Q: What does DFT-r2SCAN give for O5SnW (Cc) (under 6 GPa) (remark: doubtful)?
A: The electron effective mass is 1.39 electron masses.

Q: What does DFT-PBEsol give for orthorhombic Ba2O4Si (Pnma) (ε_biax = +1.5% in the (010) plane, all other strains zero)?
A: The energy relative to the unstrained cell is 3.452 meV/atom and the mean in-plane stress, positive in tension is 2.578 GPa.